Simulation summary

## Zr2N [P42/mnm]
r²SCAN+rVV10 results
average DOS within approximately ±0.2 eV of the Fermi level: 0.443 states/eV per atom

## Y2O3, (0001) film, about 10 Å thick
HSE06@PBE results
computed min. direct gap: 3.980 eV

## Cd5Se4Te [I-4m2], (100) surface, 4.5 Å film
TPSS results
electron affinity (EA): 3.71 eV

## CsCl-type VMn (110) surface, 10.2-Å-thick slab
WC results
remark: doubtful
average DOS within approximately ±0.2 eV of the Fermi level: 0.925 states/eV per atom

## delta-tungsten mononitride (11-20) surface, 5.7-Å-thick slab
DFT (PBE) results
surface energy per unit area: 1.65 J/m²

## LaNi2Ge2 (100) surface [I4/mmm], 8.3-Å-thick slab
DFT (PBE) results
average DOS within approximately ±0.2 eV of the Fermi level: 0.686 states/eV per atom

## LiGaS2 (lithium thiogallate) [P3m1], (11-20) face, 15.2-Å-thick slab
DFT (r2SCAN) results
remark: doubtful: it includes the strain energy of another functional's geometry
surface energy per unit area: 0.26 J/m²

## InAl2N3 [P3m1], neutral fluorine interstitial defect, calculated in a cell of 36 atoms
DFT (r2SCAN) results
remark: doubtful
net spin magnetisation per cell: 0.250 Bohr magnetons
largest atomic spin magnetic moment: 0.083 Bohr magnetons

## HfZrSn2Si4O16 [P-4m2]
MACE-MPA-0 (machine-learned potential) results
Hill-averaged shear modulus G_H: 88.50 GPa
Hill-averaged Young's modulus: 231.6 GPa
maximum zone-centre phonon frequency ω_max of the modelled cell: 1012 1/cm
energy of mixing ΔE_mix (reference states: HfSnSi2O8 and ZrSnSi2O8, both in space group I-4m2): 0.541 meV/atom

## CdTe (cadmium telluride), (110) face, 11.7-Å-thick slab
hybrid DFT (HSE06) results
computed E_g: 1.98 eV
observed: bulk CdTe (F-43m): band gap = 1.5 eV (bulk)

## Cu3Ni (111) surface [Pm-3m], 4.1-Å-thick slab
EAM (force field) results
surface energy per unit area: 2.27 J/m²

## rutile zinc fluoride, neutral oxygen interstitial defect, calculated in a cell of 24 atoms
hybrid DFT (HSE06) results
computed widest band gap in the vicinity of the Fermi level: 5.813 eV
computed energy of the lowest unoccupied state relative to the highest occupied state: 5.813 eV
observed: undoped ZnF2 (P42/mnm): band gap = 7.0 eV

## W [Im-3m], (111) surface, 10.1 Å film
DFT (PBE) results
average DOS within approximately ±0.2 eV of the Fermi level: 0.620 states/eV per atom

## Co2NiAgAl4 [Pmmm]
DFT (PBE) results
remark: doubtful: it includes the strain energy of another functional's geometry
formation energy: -0.41 eV per atom

## Pd5CaSe [P4/mmm]
DFT (PBE) results
average DOS within approximately ±0.4 eV of the Fermi level: 0.368 states/eV per atom

## Ta2O5 (tantalum pentoxide) [Pmmn], (010) face, 6.6-Å-thick slab
DFT (PBEsol) results
electron affinity (EA): 3.85 eV
observed: Ta2O5 (phase not stated): electron affinity = 3.3 eV